Calculated properties

formula & symmetry & functional & electronic part of the relative permittivity (εel) & lowest Γ-point optical vibrational wavenumber [cm^-1] & maximum zone-center phonon frequency with LO-TO splitting [cm^-1] & inverse effective dielectric constant (1/ε∞ − 1/ε_0) \\
\hline
Ag2GeS3 & Cmc21 & r2SCAN & 7.19 & 26 & 438 & 0.0422 \\